| Crystal | Space group | Case | Method | Remark | Result |
|---|---|---|---|---|---|
| alpha-cristobalite SiO2 (101) surface carrying 4.9 × 10¹⁴ single silanols/cm² | - | band of the Si-O stretch of OH bonded to Si (mixed with the motion of the slab's own bonds; one mode per cell) at the reacting site after the step O-H* + GaMe3 → O-GaMe2* + CH4, 1.6 nm² per periodic cell | r²SCAN+rVV10 | the product may have lower forms | mean length of the stretching bonds 1.628 Å; Cartesian force constant between the bond's two atoms (along the bond) 26.3 eV/Å²; share of the named motion in the band 74 % |
| amorphous In-Ga-Zn oxide (In:Ga:Zn = 1:1:2) | - | O atom (neighbours Ga at 1.82 Å (which has 4 O), Zn at 1.90 Å (5 O), Zn at 2.03 Å (4 O), Zn at 2.22 Å (5 O)), defect-free, quenched sample 4, 1 eV broadening, energy scale calibrated to ZnO's measured peak | r²SCAN with half a core hole | not checked against measurements; a learned potential made the glass | peak cross-section of the O K-edge absorption (1st of 4 peaks) 0.94 Mb; peak cross-section of the O K-edge absorption (2nd of 4 peaks) 1.07 Mb; peak cross-section of the O K-edge absorption (3rd of 4 peaks) 1.01 Mb; peak cross-section of the O K-edge absorption (4th of 4 peaks) 0.54 Mb |
| zinc-blende SiGe | #216 | vacant Ge site paired with a F interstitial, an ordered alloy, charge -1, spin 1, about Cs symmetry, nucleus: Ge with 3 Si at 2.39 to 2.42 Å, with the most spin, mean of 3 alike | PBEsol on HSE06 geometries | the isotropic part lacks core polarization | isotropic ⁷³Ge hyperfine coupling a -87.8 MHz; axial ⁷³Ge hyperfine coupling b (A∥ = a + 2b) -5.10 MHz |
| Al(N(CH3)2)I* → AlI* + N(CH3)2* on the Al-terminated Al3Ta(110) surface | - | - | RPBE//rev-vdW-DF2 | this method puts whole depositions too far uphill; the surface itself rearranges | reaction energy (each species adsorbed separately) 0.59 eV |
| amorphous HfO2 surface with a starting OH density of 6.7 nm⁻², of which 6.7 nm⁻² has been replaced by fluorine | - | 1.20 nm² slab cell | r²SCAN+rVV10 | a rebuilt layer, which a real surface needn't reach; one patch of a glass that a learned potential made | highest occupied level of the slab's upper half (relative to vacuum) -7.67 eV; lowest unoccupied level of the slab's upper half (relative to vacuum) -3.20 eV |
| gas-phase reaction Sn(CH2tBu)Cl3 → SnCl3 + CH2tBu | - | - | r²SCAN-D4//PBE0-D3(BJ) | - | bond dissociation enthalpy at 298 K 250.3 kJ/mol |
| zinc indium gallium oxide (ZnInGaO4) | #160 | H interstitial, ordered cell, defect charge +1, defect density 1e20 cm⁻³, scattering by free carriers not included | PBEsol (partly with r²SCAN force constants) + T-matrix and Boltzmann transport | the same calculation in r2SCAN missed its lab check on dopants that give free carriers; the defect's scattering is probably a little low; the real, disordered material conducts heat much less well; rough, as an atom is too loosely held to be harmonic | mean phonon-defect scattering rate from the force-constant change alone (0.5 THz) 0.13 ns⁻¹; mean phonon-defect scattering rate from the force-constant change alone (1 THz) 2.2 ns⁻¹; mean phonon-defect scattering rate from the force-constant change alone (1.5 THz) 22 ns⁻¹; mean phonon-defect scattering rate from the force-constant change alone (2 THz) 110 ns⁻¹; mean phonon-defect scattering rate from the force-constant change alone (3 THz) 72 ns⁻¹; mean phonon-defect scattering rate from the force-constant change alone (4 THz) 57 ns⁻¹ |
| clean Ru(0001) | - | reaction Ru(dmbd)(CO)3 → C9H9O3Ru* + H* (by C-H scission; Ru(dmbd)(CO)3 = tricarbonyl(2,3-dimethylbutadiene)ruthenium) at a full inhibitor layer of pyridine (bound by pyridine → pyridine*; 2.5 per nm²), 1.57 nm² surface unit cell, gas-phase pressure of 10 Pa | transition-state theory on rev-vdW-DF2//r²SCAN+rVV10 | not checked against measurements; assumes that the H is carried off; with estimated vibrations | log10 of the net rate per site in s⁻¹, ignoring competing reactions (150 °C) -20.1; log10 of the net rate per site in s⁻¹, ignoring competing reactions (250 °C) -16.8; log10 of the net rate per site in s⁻¹, ignoring competing reactions (350 °C) -14.5 |